DFT results

compound	space group	system	theory	average volume per atom [A^3/atom]
CrTaO4 (chromium(III) tantalate)	No. 65	under biaxial strain of -2% in the (001) plane	MACE-MPA-0 (machine-learned potential)	11.0